Computed values

Task: estimate the GGA-PBEsol result for the band of the antisymmetric C-H stretch of CH3 bonded to Si (6 modes per cell) at the reacting site before the step O-SiMe3* + ZrCl4 → O-ZrCl3* + SiMe3Cl (earlier: SiMe3(NMe2) binds at O-H and loses NMe2 as HNMe2) on α-cristobalite SiO2(101) with 4.9 single silanols per nm² (1.6 nm² cell) (remark: such values missed their lab check in r2SCAN+rVV10).
Answer: intensity-weighted mean harmonic frequency 3036 cm⁻¹